DFT results

crystal & space group & method & remark & net magnetization [Bohr magnetons per atom] \\
\hline
La₂ReO₅ & I4/m & r2SCAN+rVV10 & - & 0.00 \\
BiMg₂O₂(AsO₄) & Cmcm & HSE & - & 0.00 \\
Sc₆Se₂S₃ & C2/m & GGA-PBEsol & - & 0.00 \\
Ba5P4 & Pnma & r2SCAN+rVV10 & - & 0.00 \\
Bi₄As₂Se₃ & P3̄m1 & vdW-DF3-opt2 & - & 0.00 \\
Pb₈CrZr₇O₂₄ & Pm3̄m & r2SCANh & - & 0.05 \\
In₂BiTe & R3̄m & r2SCAN+rVV10 & - & 0.00 \\
K2SrCdSb2 & Pmc21 & r²SCAN & - & 0.00 \\
InWO₄ & P3̄m1 & r²SCAN & - & 0.00 \\
TlTaO₃ & C2/m & HSE & - & 0.00 \\
Gd₂TeO₆ & P2₁2₁2₁ & r²SCAN & the magnetic order is undecided & 0.00 \\
Cu₂ZnSiTeS₃ & P1 & HSE06+D3 & - & 0.00 \\
ordered Bi₂Te₂.₅S₀.₅ & C2/m & r2SCAN+rVV10 & - & 0.00 \\
CdAs2 & P41212 & HSE & - & 0.00 \\
K₁₆ZrSi₇Se₈S₁₆ & Cm & r2SCAN+rVV10 & - & 0.00 \\
PrCo₂As₂ & I4/mmm & r²SCAN & 4f moments left out; the magnetic order is undecided & 0.38 \\
LuAl(BO3)2 & R-3 & HSE & - & 0.00 \\
Ti₄Ni₂P₃ & Amm2 & GGA-PBEsol & - & 0.00 \\
SbSe₂ & C2/m & rev-vdW-DF2 & - & 0.00 \\
NaCuZrSe₃ & Pnma & r2SCAN+rVV10 & - & 0.00 \\
Ti₄Hg₂N & Fd3̄m & r2SCAN+rVV10 & the magnetic order is undecided & 0.00 \\
K₂Pd₂Sb & R3̄m & r²SCAN & - & 0.00 \\
Sc₂Co₃Si₅ & C2/c & r²SCAN & the magnetic order is undecided & 0.05 \\
Hf₃Ni₇ & P1̄ & r²SCAN & - & 0.00 \\
Ni₈Ir₂Ge & C2/m & r²SCAN & - & 0.42 \\
Sm₂RhGe₃ & P6/mmm & r²SCAN & 4f moments left out & 0.00 \\
DyHf₄O₂N₄ & Cmcm & r²SCAN & 4f moments left out & 0.00 \\
Ba₁₆Sn₇GeS₃₂ & P1 & r2SCAN+rVV10 & - & 0.00 \\
Zr3CN2 & P-3m1 & r²SCAN & - & 0.00 \\
Be2Ge2AsP3 & C2 & r2SCANh & - & 0.00 \\
TmBiO3 & R3c & HSE & 4f moments left out & 0.00 \\
Li₃BN₂ (lithium boron nitride) & P2₁/c & HSE & - & 0.00 \\